Computed values

PBEsol on r²SCAN geometries predicts that iridium diffusion by exchange with a vacancy in Nb1 Si2 (space group P6_222, No. 180) (substitutional on the Si site, paired with V_Si) (remark: the same calculation in r2SCAN missed its lab check) has an Ea for diffusion at constant cv of 0.44 eV.
HSE06 hybrid DFT predicts that a Si vacancy near the interface of SiO2 on 4H-SiC(1-100) (0.2 Å into the 4H-SiC from interface 2, at a site bonded to 3 C + 1 O) (remark: one site in one model; a broken-symmetry spin state) has a net spin moment, q = -1 of 1 μ_B, a d_min(O-C) across the vacancy, q = -1 of 3.18 Å and a maximum Hirshfeld spin moment on a single atom (C), charge state -1 of 0.61 μ_B.
GGA-PBEsol predicts that vacancy-assisted diffusion of substitutional beryllium on aluminum sites in theta-Al2O3 (path: the lowest for long-range travel along one line, charge -4) (remark: the pair may not be bound; not checked against measurements) has a barrier height for migration of 2.22 eV.
r²SCAN+rVV10//rev-vdW-DF2 predicts that the reaction Co(CH3CH(CH3)NCHCNCH(CH3)CH3)(iPr-dad)* → Co(iPr-dad)* + CH3CH(CH3)NCHCNCH(CH3)CH3* on Co/Si-terminated CoSi2(110) (iPr-dad: 1,4-diisopropyl-1,4-diazabutadiene) (remark: the same calculation in rev-vdW-DF2 missed its lab check) has an energy barrier for the surface reaction from the adsorbed initial state of 0.62 eV.
CCSD(T) with measured sublimation enthalpies and rev-vdW-DF2's formation energy of the solid gives the reaction Ru(acac)2(CO)2(g) + 11/6 SiH3Cl(g) → RuSi(s) + 1/6 SiHCl3(g) + 2 CH3CHO(g) + 4/3 CH3CCH(g) + 2/3 SiCl2(g) + 4 CO(g) + 3 H2(g) (acac: acetylacetonate) a ΔrH(298 K) of 5.23 eV.
HSE06 on r²SCAN+rVV10 geometries predicts that a freestanding HfO2 membrane with (001) faces and 6 cation layers, derived from the tetragonal P42/nmc polymorph (pristine surface, indexed using lattice parameters 3.6, 3.6 and 5.2 Å) (remark: not checked against measurements; it may have no barrier to the lower form; only metastable) has a surface energy (mean of both faces) of 1.33 J/m², an energy above the bulk monoclinic (P21/c) polymorph of 506.2 meV per cation and an absolute value of the vacuum-level discontinuity across the film of 0.00 eV.
r²SCAN+rVV10 predicts that the band of the antisymmetric C-H stretch of CH3 bonded to Mo and Si (2 modes per cell) at the reacting site after the step SiMe3(NMe2) → SiMe3* + NMe2* on clean Mo(110) (cell area 1.1 nm²) (remark: the product may have lower forms) has a bond length averaged over the stretching bonds of 1.094 Å and a Cartesian force constant of the bonded pair projected onto the bond axis of 30.2 eV/Å².
GGA-PBEsol predicts that polar o-HfO2 with 6.25% of the cations replaced by Pr and 1.56% of the O sites left vacant as compensation (mechanically free, single SQS configuration Hf30Pr2O63, uniform polarization flip, spacer layers turn polar and polar layers turn into spacers) (remark: not checked against measurements; another path to the same state is lower) has a polarization reversal barrier of 83.1 meV per formula unit.
r²SCAN+rVV10 predicts that the removal of one surface atom as GeO(g) on dimerized Ge(100)-(2×1) surface with one H per dimer atom, after 12.5 O/nm² are adsorbed (1.28 nm² surface cell) (remark: not checked against measurements; a rebuilt layer, which a real surface needn't reach; an upper bound) has a removal energy at the easiest site found, with any ligands taken from the surface of 4.89 eV.
DD-r²SCAN gives interstitial oxygen neighboring oxygen-site sulfur in quartz (SiO2) (space group P3_221, No. 154) (lowest-energy configuration for each charge state) (remark: not checked against measurements) an Ω_rel for q = -2 with EF at the valence-band maximum of 59.5 Å3, a relaxation volume in charge state -2 with the Fermi level at the conduction band minimum of 18.2 Å3, a gradient of formation energy against tensile biaxial strain, (001) plane, charge -2, p-type limit (EF at VBM) of -261 meV/%, a strain sensitivity of the defect formation energy under [100] uniaxial tensile stress, signed minimum over orientations (q = -2, Fermi level at VBM) of -143 meV/% and a max. dE_f/dε over orientations (uniaxial stress ∥ [100], tensile ε > 0, q = -2, EF = E_VBM) of -57 meV/%.
RPBE + harmonic transition-state theory on rescaled r²SCAN geometries and vibrations predicts that interstitial boron diffusion in N3 Nb4 (space group I4/mmm, No. 139) (B pushing N off its site, fastest direction lying in (001), partial pressures of B2H6 and H2 both 1 bar, treated as dilute with compound formation neglected) (remark: not checked against measurements; a lower path may have been missed; beyond the dilute limit, so only a formal value) has a log₁₀[Φ/(atoms m⁻¹ s⁻¹)] at 100 °C of -19.2, a log₁₀[Φ/(atoms m⁻¹ s⁻¹)] at 400 °C of 1.8 and a log₁₀[Φ/(atoms m⁻¹ s⁻¹)] at 800 °C of 11.7.
PBEsol ΔSCF on HSE06 geometries gives a Hf atom (bonded to 6 O at 1.97 to 2.70 Å and 1 N at 2.05 Å; bonded to the added N; 1.3 Å into the orthorhombic Hf0.5Zr0.5O2 from the interface) at an O vacancy with added N (charge -1; 0.3 Å into the orthorhombic Hf0.5Zr0.5O2 from the interface) in a stack of orthorhombic Hf0.5Zr0.5O2(100) on amorphous SiO2 (remark: atoms' shifts narrowly missed their lab check; one small model of the interface; the alloy is an ordered stand-in; the frozen core made Hf's shifts 21% too large in test molecules) a Hf 4f binding-energy shift relative to the defect-free orthorhombic Hf0.5Zr0.5O2 mean line of -0.78 eV, an initial-state effect on the Hf 4f core-level shift relative to the mean Hf 4f line of defect-free orthorhombic Hf0.5Zr0.5O2 of -0.88 eV and a final-state relaxation contribution to the Hf 4f binding energy shift relative to the average for atoms inside pristine orthorhombic Hf0.5Zr0.5O2 of 0.10 eV.
r²SCAN+rVV10 with PBEsol's Born charges and ε∞ predicts that rutile TiO2 with 1 Y for Ti and 1 P for Ti in 16 formula units (lowest arrangement found, stress-free, space group P1, the ideal rutile cell's axes a ≤ b, single domain at 0 K and fixed strain) (remark: this method missed its lab check; the rutile cell can't hold a distortion that may lower it; the cell is polar, so this may be a frozen ferroelectric's response; undoped rutile TiO2 comes out much too soft) has an effective k value along c over ±1 MV/cm of 140, a polarization change ΔP from 0 to 1 MV/cm along the stiffer of the ±c directions of 11.82 μC/cm², an energy storage density at 1 MV/cm in the stiffer direction along the c axis of 5.10 J/cm³, a polarization change ΔP from 0 to 1 MV/cm along the softer of the ±c directions of 12.88 μC/cm² and an energy stored per unit volume at 1 MV/cm with the field along c in the more easily polarised sense of 5.59 J/cm³.
r²SCAN+rVV10 predicts that polar o-Hf0.75Zr0.25O2 with 3.12% of the cations replaced by Ba and 1.56% of the O sites left vacant as compensation (σ = 0, Hf23Zr8BaO63 SQS (one configuration), homogeneous P reversal through P4_2/nmc) (remark: this method missed its lab check; real films switch at far lower fields) has a homogeneous-switching coercive field from the path's steepest slope, forward of 14.1 MV/cm and an ideal coercive field from the steepest point of the switching energy profile, backward of 7.9 MV/cm.
rev-vdW-DF2//r²SCAN+rVV10 predicts that the removal of one surface atom as CO2(g) on diamond(111), with one H on each top C atom, after adsorbing 2.3 O per nm² (0.88 nm² surface cell) (remark: not checked against measurements; an upper bound) has a removal energy at the easiest site found, with any ligands taken from the surface of 3.50 eV.
HSE06 on r²SCAN+rVV10 geometries predicts that the polar Pca2₁ phase of ZrO2 with 6.25 cat.% V and N on 3.12% of anion sites (cell relaxed to zero stress, single Zr30V2O62N2 SQS, all units switched together through Pbcm, oxygen penetrating the cation planes) has a calculated energy band gap (at the transition state) of 3.79 eV.
rev-vdW-DF2 gives Ta(NH)I3(a) + H(a) → Ta(NH)I2(a) + HI(a) on an ε-TaN(10-11) slab terminated by N atoms (remark: this method puts whole depositions too far uphill; a pose with a barely broken bond is lower) a ΔEr (each adsorbed species calculated separately) of 0.61 eV.
r²SCAN+rVV10 with HSE06 band edges gives an interstitial titanium atom in Bi1 Sb1 Te3 (space group P2/m, No. 10) (alloy with an ordered atomic arrangement) (remark: a lower state may be missing; a further charge may be stable; this method missed its lab check) a most positive stable charge state of 3 e and a lowest stable defect charge state of 0.00 e.
r2SCAN meta-GGA gives an interstitial iodine atom in Al2 Pt1 (space group Fm-3m, No. 225) (lowest-energy site, I kicks out Pt and occupies its site, I coordinated by 8 Al and 1 Pt, host Pt displaced off-lattice) a Bader charge on I of -1.11 e and an iodine atomic volume V from Bader partitioning of 34.2 Å3.
HSE06 hybrid DFT gives nitrogen-site antimony in Al1 N1 (charge -1, spin 1/2, about Cs symmetry, nucleus: Al with 4 N at 1.90 to 1.94 Å, 3.24 Å from the atom with the most spin) a ²⁷Al quadrupolar coupling constant of 4.60 MHz, an EFG asymmetry (Vxx − Vyy)/Vzz of 0.75, a Voronoi spin population of the atom of 0.010 electrons, a net s-electron spin within the atom's projector augmented-wave sphere of 0.004 electrons and a p-orbital spin population in the atom's PAW sphere of 0.002 electrons.
r²SCAN+rVV10 predicts that Si0.5Ge0.5(100) p(2×2) buckled-dimer surface with 8.2 H atoms nm⁻² adsorbed on the initially clean surface (1.23 nm² surface cell) (remark: a rebuilt layer, which a real surface needn't reach; from a provisional projection; one random arrangement of the alloy) has an initial average ICOHP of the back bonds to germanium and silicon left intact by the modification, for surface silicon that binds 1 of the introduced hydrogen atoms of -5.56 eV and a mean ICOHP of the retained back-bonds between surface Si bound to 1 newly introduced H and its Ge and Si neighbours, following modification of -5.31 eV.
LAK on r²SCAN geometries predicts that rutile GeO2 (P42/mnm) with a 2.08% Ti fraction on the Ge sublattice (7.5×10²⁰ cm⁻³) (periodically doped with neutral impurities, r2SCAN cell parameters from before doping, excluding SOC) (remark: not checked against measurements) has a doping-induced valence band edge shift (aligned at the host cores) of -0.002 eV, a Bloch spectral weight of the VB edge of 100 %, a proportion of the VBM wavefunction residing on Ti of 0.0 %, a shift of the conduction band minimum on doping, referenced to the host atomic cores of 0.099 eV, a spectral weight retained by the conduction band edge of 89 % and a Ti character of the CBM of 6.6 %.
PBEsol on HSE06 geometries predicts that Ag on Zn's site next to N on O's site in wurtzite ZnO (space group P63mc) (charge -1, spin 1/2, about C3v symmetry, nucleus: Zn with 1 N at 1.92 Å and 3 O at 1.99 to 2.02 Å, 1.92 Å from the atom with the most spin, mean of 3 alike) (remark: the isotropic part lacks core polarization) has an isotropic part of the zinc-67 hyperfine coupling of -15.2 MHz and a ⁶⁷Zn anisotropic hyperfine constant b (A∥ = a + 2b) of -2.30 MHz.
r²SCAN on HSE06 geometries gives P on Si's site next to interstitial F in 4H-SiC (space group P63mc) (4H polytype, charge +1, spin 1/2, on the quasi-cubic site of Si, about C1 symmetry, nucleus: C with 4 Si at 1.87 to 1.89 Å, 2.68 Å from the atom with the most spin) (remark: this charge is never the stable one) a Voronoi spin population of the atom of 0.060 electrons.